crystal & symmetry & case & theory & remark & result \\
\hline
clean (111) surface of palladium & - & Cl atom (bonded to 3 Pd of the surface) of the adsorbed product of the step TiCl4 → TiCl3* + Cl*, θ = 0.95 nm⁻² & PBEsol ΔSCF on r2SCAN+rVV10 geometries & not checked against measurements; the product may have lower forms & Cl 2p3/2 binding energy shift relative to Cl bonded to Ti in gas-phase TiCl$_4$ (work function of the adsorbate-free surface added) -2.52 eV \\
a single Ir adatom on monolayer h-BN & - & - & r2SCAN+rVV10 & functionals disagree on its spin & shortest distance to an B atom at the most stable adsorption site 2.41 Å; h$_{ad}$ at the global-minimum site (zero at the clean surface's outermost atom) 1.91 Å; net Bader charge at the lowest-energy adsorption site -0.05 e; abs(m$_s$) of the adatom from Hirshfeld partitioning, lowest-energy adsorption site 2.60 Bohr magnetons \\
zinc-blende GaAs & F-43m & As on Ga's site next to Sn on Ga's site, charge 0, spin 1/2, about Cs symmetry, nucleus: As with 3 Ga at 2.43 to 2.45 Å and 1 As at 2.51 Å, 2.51 Å from the atom with the most spin, mean of 2 alike & DD-PBE0 on HSE06 geometries & - & ⁷⁵As nuclear quadrupole coupling constant 49.3 MHz; net unpaired spin inside the atomic Voronoi polyhedron 0.089 electrons \\
the aqueous cleavage of the Si-Si bond of SiF3-SiH2F (a cluster model of silicon) by OH⁻ & - & 3 further explicit waters, etchant at 1 mol/L, associative path & PBE0-D3(BJ)/SMD//B3LYP-D4 & this method missed its lab check; the change with temperature is unreliable & log10 of the per-bond transition state theory rate in s⁻¹ at 80 °C in 1 M etchant 1.1 \\
reaction Ru(EtCp)2* + O* → Ru(EtCp)* + cyclo[C(CH2CH3)(O)CHCHCHCH]* on Ru(10-15) precovered with 5.9 O per nm² & - & cell cross-section 1.69 nm^2 & optB88-vdW//rev-vdW-DF2 & the same calculation in rev-vdW-DF2 missed its lab check on clean surfaces' barriers; the layer rearranges into a higher form than its reference, and a lower one may exist; an adsorbate's ring lies on the surface, and has nearly left its metal; an adsorbed state may be short-lived; the search may have missed a lower arrangement of the layer; only an estimate, as no saddle converged & E$_{act}$ vs. separately adsorbed reactants 2.08 eV \\
C on O's site with added H near the interface of amorphous HfO2 on amorphous InGaZnO4 & - & 3.7 Å into the amorphous InGaZnO4 from interface 2 & HSE & one site in one model; includes a wider rearrangement of the stack; an unsure charge correction; the passivant doesn't stay bonded at the defect; its depth differs with its charge; not checked against measurements & passivation reaction energy referenced to H$_2$ molecules, with the Fermi level at mid-gap of amorphous InGaZnO$_4$ (negative = exothermic) -1.41 eV \\
cubic BAs & - & point defect Na$_{B}$, q = -2, Na displaced from the lattice site on relaxation, similar to a vacancy–interstitial complex, without phonon–carrier scattering & HSE06 (partly with r2SCAN force constants) + T-matrix and Boltzmann transport & the same calculation in r2SCAN missed its lab check on dopants that give free carriers; from a small supercell, whose images affect the defect strongly; rough, as a distortion around the defect is nearly unstable & phononic thermal conductivity at 300 K with 1 × 10¹⁷ defects per cubic centimeter 1560 W/m·K; lattice thermal conductivity at 300 K for a defect concentration of 1 × 10¹⁸ cm⁻³ 1140 W/m·K; κ$_{ph}$ (T = 300 K, n$_{def}$ = 1 × 10¹⁹ cm⁻³) 381 W/m·K; k$_{ph}$ (300 K, defect conc. 1e20 cm⁻³) 96.9 W/m·K \\
bixbyite In$_2$O$_3$ & Ia$\bar{3}$, No. 206 & H$_{i}$-N$_{O}$ complex, net spin moment: 1 μB for charge +3, 0 μB for charge +2, metastable defect configuration for charge +3 & HSE & it has rearranged away from the named sites; one charge is never the lowest (negative U); the pair isn't bound at some charges; one vibration describes it poorly; such barriers missed their lab check, and real ones can be far lower & ΔE$_b$ for electron capture, q = +3 (classical, from potential energy curves along the configuration coordinate) 0.09 eV; ΔE$_b$ for e⁻ capture (Marcus), initial charge state +3 0.10 eV \\
reaction of H$_3$PO$_4$(aq) with the low-k SiOCH model cluster Si(CH$_3$)(OH)$_2$-OSiH$_3$ that cleaves the Si–O bond & - & no added explicit water, 1 mol L⁻¹ etchant, direct reaction path bypassing any adduct & LC-ωPBE-D3(BJ)/SMD//B3LYP-D4 & this method missed its lab check & G(reactant complex) − G(separated reactants) at 25 °C 7.4 kJ mol⁻¹; transition-state Gibbs energy measured from the separated reactants, for formation of one Si-O bond, breaking of another and transfer of H, 25 °C 96.5 kJ mol⁻¹; ΔG(separated reactants → product complex) at 25 °C 16.3 kJ mol⁻¹ \\
the reaction Al(acac)Cl* → AlCl* + acac* on Al/Cu-terminated η2-CuAl(001) (axes b < c < a) & - & acac: acetylacetonate & rev-vdW-DF2 & this method missed its lab check & reaction barrier measured from the adsorbed reactant 1.73 eV \\
the gas-phase dissociative ionization e⁻ + ZnCl(NC4H8) → Zn(NC4H8)⁺ + Cl + 2 e⁻ & - & ligand: pyrrolidino & CCSD(T)//ωB97X-D3(BJ) & not checked against measurements & thermodynamic threshold energy at 0 K 11.79 eV \\
MFM capacitor at V = 0 (film: Pca21 Hf$_{0.5}$Zr$_{0.5}$O$_2$ (001), both electrodes: IrO$_2$ (100) with O termination) & - & 8 cation planes thick, ordered alloy, rutile IrO2 strained to fit the film, abrupt single-domain model, polarization counted from cubic fluorite, with 1 O removed for each outermost cation at its top interface, polarized away from the top interface & PBEsol on r2SCAN+rVV10 geometries & not checked against measurements; an electrode reconstructed; the reference film became distorted at an interface & shift in the top-electrode electron injection barrier, referenced to the stoichiometric interface -1.07 eV \\
surface reaction Rh(hfac)(CO)$_2$* -> Rh(hfac)(CO)* + CO* over the (111) facet of Rh precovered with 11.4 Al per nm² & - & 1.57 nm² cell, hfac: hexafluoroacetylacetonate & harmonic transition-state theory on r2SCAN+rVV10//rev-vdW-DF2 & the same calculation in rev-vdW-DF2 missed its lab check on clean surfaces' barriers; the layer has a lower arrangement that the search missed; the surface itself rearranges; the search may have missed a lower arrangement of the layer; the slab's lower magnetic state isn't used; may be too fast, as any rise to the separated fragments isn't counted & reactive sticking coefficient at 300 °C (log10) 0.0 \\
wurtzite ZnO(10$\bar{1}$0) face after fluorination to 11.9 F atoms per nm² & - & O atom (bonded to H and C; donating an H bond to O) of intact adsorbed hexafluoroacetylacetone (enol), θ = 0.75 nm⁻² & r2SCAN+rVV10 & the surface is metastable, as it has a lower form; at best metastable, as a reacted form is lower; a bond of the surface opens & internuclear distance of the oxygen-hydrogen bond 1.00 Å; internuclear distance of the oxygen-carbon bond 1.30 Å; r(H···O) as hydrogen-bond donor 1.68 Å; Δz above the uppermost heavy atom of the adsorbate-free surface 1.9 Å \\
reaction Ti(N(CH3)2)3Cp(g) → TiN(s) + 21/4 C(s) + N2(g) + 23/4 CH4(g) & - & - & r2SCAN+rVV10//rev-vdW-DF2 & this method missed its lab check, putting depositions too far uphill & electronic energy of reaction -5.66 eV; Gibbs free energy of reaction at 200 °C and 1 bar partial pressure of each gas -9.63 eV; Gibbs free energy of reaction at 300 °C and 1 bar partial pressure of each gas -10.35 eV; Gibbs free energy of reaction at 400 °C and 1 bar partial pressure of each gas -11.06 eV \\
low-density a-InGaZnO$_4$ (ρ = 5.53 g/cm³) & - & O atom (bonded to 2 Ga and 1 Zn; to 1 In, 2 Ga and 1 Zn without the defect; 3.20 Å from the defect) at an O vacancy with one H 2.6 Å away (charge -1; as H on metal; the missing O was bonded to 2 In and 1 Zn; the metals nearest to the vacant site are In at 1.5 Å, In at 1.9 Å, Zn at 3.3 Å, Zn at 3.4 Å and Zn at 3.5 Å) & r²SCAN & not checked against measurements; a learned potential made the glass; the structure isn't a minimum in HSE06; metals trap two of the electrons, and in HSE06 such forms are almost never as stable as charge +1; without the cell's charged background, about 0.2 eV higher per unit of positive charge; with the core hole its sign may differ & initial-state ΔBE(O 1s) vs. the O mean in the defect-free film 0.17 eV; initial-state oxygen 1s core-electron binding energy minus that of the same atom without the defect 0.23 eV \\